{"compound": "BaSrH2Br4", "space_group": "P1", "system": "P1 order with 67% unlike pairs", "method": "PBEsol", "volume per atom [Å^3/atom]": 27.2}